First-principles data

In the lab, unstrained VC0.5 (alloy, orthorhombic, Pbcn) shows a band gap of 0 eV (a metal, no gap). When CV2 [P-3m1] (+2.4% uniaxial strain along [11-20]) is calculated with HISS, the calculated band gap is 0.00 eV.

We ran hybrid DFT (HSE06) on Lu2Sc2N2O3 [Cm] and found that its calculated band gap is 3.10 eV.